We ran WC on InAlO3 in C2/m (+4.5% uniaxial strain along [001]) and found that its effective mass of electrons is 0.27 m₀. We ran r²SCAN on europium(II) titanate in I4/mcm, No. 140 (biaxially strained by +2.4% in the (001) plane) (remark: doubtful) and found that its electronic density of states near the Fermi level (within about 0.2 eV) is 0.553 states/eV per atom and its spin polarization ratio near the Fermi energy is 74.81 %.